At the ωB97M-V//ωB97X-D3(BJ) level, the gas-phase dissociation NbOF3⁺ → NbOF2 + F⁺ (remark: not checked against measurements) shows an E$_{diss}$ at 0 K of 11.48 eV.
At the ωB97M-V//ωB97X-D3(BJ) level, gas-phase cleavage of GeH$_{3}$(OH)⁺ into GeH$_{3}$ and OH with charge retention on OH (remark: not checked against measurements) shows an E$_{diss}$ at 0 K of 6.56 eV.
According to ωB97M-V//ωB97X-D3(BJ), the gas-phase reaction IrCl₃(NH₂)⁻ → IrCl₃⁻ + NH₂ (remark: not checked against measurements; a ground state's spin is unsure) has an E$_{diss}$ at 0 K of 2.94 eV.
At the ωB97M-V//ωB97X-D3(BJ) level, the gas-phase dissociation OsMe3⁺ → OsMe2 + CH3⁺ (remark: not checked against measurements) shows an E$_{diss}$ at 0 K of 5.18 eV.